loss of neutral C2H4 from HfF4(C2H4)⁻ to form HfF4⁻ in the gas phase; ωB97M-V//ωB97X-D3(BJ) (remark: not checked against measurements); reaction energy for dissociation at 0 K 1.16 eV